With r2SCAN, we obtain for Ta incorporated on the vanadium sublattice (15-fold site) in vanadium carbide (V₃C) (space group Cmcm) (substitution level 1/18) an electronic density of states near the Fermi level (within about 0.4 eV) of 0.511 states/eV per atom.
With r2SCAN, we obtain for lanthanum scandium iridium antimonide (La₂ScIr₄Sb₃) (space group C222) an electronic density of states near the Fermi level (within about 0.4 eV) of 0.578 states/eV per atom.
Calculations on Au incorporated on the Si sublattice in niobium silicide (Nb₃Si₂) (space group P4/mbm) (substitution level 1/12) with r2SCAN yield an electronic density of states near the Fermi level (within about 0.4 eV) of 0.478 states/eV per atom.
Calculations on Mg₂NiGa₃ intermetallic (space group Cmcm) with vdW-DF2 yield an electronic density of states near the Fermi level (within about 0.4 eV) of 0.347 states/eV per atom.
With HSE06, we obtain for SrSi2 (space group R-3m) an electronic density of states near the Fermi level (within about 0.4 eV) of 0.122 states/eV per atom.
Calculations on V6FeIr (space group Pm-3) with r²SCAN+rVV10 yield an electronic density of states near the Fermi level (within about 0.4 eV) of 0.707 states/eV per atom.
Calculations on Au substituting for Mn in Heusler MnCo2Si (space group Fm-3m) (1 in 8) with r²SCAN+rVV10 yield an electronic density of states near the Fermi level (within about 0.4 eV) of 0.294 states/eV per atom, a total magnetic moment per cell of 39.99 μB and a largest local spin magnetic moment μ_spin of 3.258 μB.
With mTASK, we obtain for calcium niobium bismuth oxide (CaNbBi₂O₈) (space group Cmmm) an electronic density of states near the Fermi level (within about 0.4 eV) of 0.146 states/eV per atom.
With HSE06, we obtain for a neutral vacancy on the Ir sublattice in BaIr intermetallic (space group P6₃/mmc) (periodic cell with 32 atoms) (remark: doubtful) an electronic density of states near the Fermi level (within about 0.4 eV) of 0.530 states/eV per atom.
Calculations on a neutral Fe-on-Zn antisite defect in iron zinc gallium carbide (Fe₄ZnGaC₂) (space group P-6m2) (periodic cell with 32 atoms) with PBEsol yield an electronic density of states near the Fermi level (within about 0.4 eV) of 0.750 states/eV per atom, a spin polarisation near the Fermi level of -51.57 %, a total magnetic moment per cell of 20.4 μB and a largest local spin magnetic moment μ_spin of 2.883 μB.
Calculations on scandium rhodium nickel silicide (ScRhNiSi₃) (space group C2/m) with HSE06 yield an electronic density of states near the Fermi level (within about 0.4 eV) of 0.289 states/eV per atom.
Calculations on Bi incorporated on the As sublattice in hafnium nickel arsenide (Hf₂Ni₉As) (space group P4/mmm) (substitution level 1/4) with optB88-vdW yield an electronic density of states near the Fermi level (within about 0.4 eV) of 0.426 states/eV per atom.
Calculations on Ta incorporated on the Nb sublattice in hafnium niobium molybdenum nitride (HfNbMo₂N₄) (space group P3m1) (substitution level 1/4) with r²SCAN+SOC yield an electronic density of states near the Fermi level (within about 0.4 eV) of 0.490 states/eV per atom.
Calculations on BaAg₁₂ intermetallic (space group C2/m) with r²SCAN+SOC (remark: doubtful) yield an electronic density of states near the Fermi level (within about 0.4 eV) of 0.265 states/eV per atom.
Calculations on a neutral vacancy on the Ag sublattice (next to 6 Ag and 6 Al) in Ag₅Al₄ intermetallic (space group I4/mmm) (periodic cell with 27 atoms) with SG4 yield an electronic density of states near the Fermi level (within about 0.4 eV) of 0.352 states/eV per atom.
With r2SCAN, we obtain for Au substituting for Rh in Ti2Rh (space group I4/mmm) (1 in 9) an electronic density of states near the Fermi level (within about 0.4 eV) of 0.594 states/eV per atom.